ordered Sn0.5Ge0.5 in P21/m, neutral V_Ge defect (next to 1 Ge and 3 Sn), 24-atom cell, Sn-rich
functional: revPBE
remark: doubtful: it includes the strain energy of another functional's geometry
formation energy: 1.54 eV

SiC in P3m1, neutral H_i defect, 40-atom cell, from the pure elements
functional: r2SCAN
formation energy: 3.42 eV

ordered W0.5Mo0.5S1.5Se0.5 in P3m1, neutral Mo_W defect, 24-atom cell, from the pure elements
functional: LDA
remark: doubtful: it includes the strain energy of another functional's geometry
formation energy: -0.21 eV

ordered W0.25Mo0.75Te2 in Imm2, neutral V_Te defect (site 3 of 4), 24-atom cell, from the pure elements
functional: LDA
remark: doubtful: it includes the strain energy of another functional's geometry
formation energy: 3.29 eV

Tl3AsSe3 in R3m, neutral As-on-Tl antisite, 28-atom cell, from the pure elements
functional: LDA
remark: doubtful: it includes the strain energy of another functional's geometry
formation energy: 1.66 eV

Ti2Mo2CN in I-4m2, neutral Mo_i defect, 30-atom cell, from the pure elements
functional: PBEsol
remark: doubtful: it includes the strain energy of another functional's geometry
formation energy: 3.09 eV

Ga6NP2As3 in Cm, neutral P_As defect (site 1 of 3), 36-atom cell, from the pure elements
functional: r2SCAN+D3(BJ)
formation energy: -0.25 eV

SnBiSbSe4 in R3m, neutral V_Bi defect, 28-atom cell, from the pure elements
functional: rev-vdW-DF2
formation energy: 2.30 eV

Cd3Be3S5Se in P3m1, neutral V_S defect (site 3 of 5), 36-atom cell, from the pure elements
functional: PBEsol
formation energy: 4.63 eV

AlSb, neutral V_Sb defect, 32-atom cell, Al-rich
functional: PET-OMat-S (machine-learned potential)
formation energy: 3.03 eV

ordered In0.4Al0.6As0.8Sb0.2 in Cm, neutral Sb_i defect, 30-atom cell, from the pure elements
functional: LDA
remark: doubtful: it includes the strain energy of another functional's geometry
formation energy: 2.59 eV

RuPt in P-6m2, neutral N_i defect, 36-atom cell, Pt-rich
functional: PET-MAD-S 1.6 (machine-learned potential)
formation energy: 1.04 eV

SnGeO2 in P4/nmm, neutral Sn vacancy, 32-atom cell, from the pure elements
functional: PET-MAD-S 1.6 (machine-learned potential)
remark: doubtful: it includes the strain energy of another functional's geometry
formation energy: 2.73 eV

TiRuO4 in P-421m, neutral V_O defect (next to 1 Ru and 2 Ti), 24-atom cell, from the pure elements
functional: SevenNet-0 (machine-learned potential)
formation energy: 2.63 eV

Na2MoO4 in Fd-3m, neutral Mo vacancy, 28-atom cell, from the pure elements
functional: PBEsol
formation energy: 16.96 eV

MgAl3B8 in Pmmm, neutral Al vacancy (site 1 of 2), 48-atom cell, from the pure elements
functional: LDA
remark: doubtful: it includes the strain energy of another functional's geometry
formation energy: 1.03 eV

La3Al2GaO9 in P-3m1, neutral V_La defect (site 1 of 2), 45-atom cell, from the pure elements
functional: WC
remark: doubtful: it includes the strain energy of another functional's geometry
formation energy: 12.43 eV

ordered Mg0.4Hg0.2Zn0.4Te in Cm, neutral Mg_i defect, 30-atom cell, from the pure elements
functional: PBEsol
remark: doubtful: it includes the strain energy of another functional's geometry
formation energy: 0.44 eV

ordered W0.75Mo0.25Ge0.25Si1.75 in Pmm2, neutral Ge_W defect (next to 1 Ge and 9 Si), 24-atom cell, from the pure elements
functional: PBEsol
formation energy: 4.97 eV

sulvanite Cu3TaS4, neutral S_i defect, 32-atom cell, from the pure elements
functional: PET-OMat-S (machine-learned potential)
formation energy: 1.38 eV

Zn2SSe in P-4m2, neutral Zn vacancy, 32-atom cell, from the pure elements
functional: SevenNet-0 (machine-learned potential)
formation energy: 2.57 eV

ordered Zr0.5Ti0.5N in R-3m, neutral Zr_Ti defect, 32-atom cell, from the pure elements
functional: PET-OMat-S (machine-learned potential)
formation energy: 0.00 eV

ordered SnS1.5Se0.5 in Imm2, neutral V_Sn defect (next to 5 S and 1 Se), 24-atom cell, from the pure elements
functional: PET-MAD-S 1.6+D3(BJ) (machine-learned potential)
formation energy: 3.47 eV

ordered W0.5Mo0.5SeTe in P3m1, neutral Te_Se defect (next to 3 Mo), 24-atom cell, from the pure elements
functional: PET-OMat-S+D3(BJ) (machine-learned potential)
formation energy: 0.62 eV

MgSn2O3 in P21/m, neutral Mg vacancy, 24-atom cell, from the pure elements
functional: PBE+D3(BJ)
remark: doubtful
formation energy: 4.41 eV

cristobalite-type BAsO4 in I-4, neutral B_As defect, 30-atom cell, from the pure elements
functional: PBE+D3(BJ)
remark: doubtful: it includes the strain energy of another functional's geometry
formation energy: 0.56 eV

ordered Mo0.5W0.5Te2 in P-1, neutral V_Te defect (site 1 of 4), 24-atom cell, from the pure elements
functional: r2SCAN
remark: doubtful: it includes the strain energy of another functional's geometry
formation energy: 3.16 eV

HfZrCN in R3m, neutral He_i defect, 28-atom cell, from the pure elements
functional: PBEsol
formation energy: 3.94 eV

CaCu5 in P6/mmm, neutral V_Ca defect, 36-atom cell, Ca-rich
functional: PBEsol
formation energy: 2.72 eV

Ba2TiTaO6 in P4/mmm, neutral O_i defect, 30-atom cell, from the pure elements
functional: PBEsol
formation energy: -0.79 eV

rock salt InN in Fm-3m, neutral V_In defect, 32-atom cell, N-rich
functional: PBEsol
formation energy: 4.32 eV

beta-Ge3N4 in P63/m, neutral V_N defect (site 2 of 2), 28-atom cell, N-rich
functional: PBEsol
remark: doubtful: it includes the strain energy of another functional's geometry
formation energy: 2.70 eV